UO2F2 (R-3m) by DFT-HSE06 => calculated min. direct gap 5.00 eV
Os2WGe (Fm-3m) by DFT-r2SCAN => E_f 0.46 eV atom⁻¹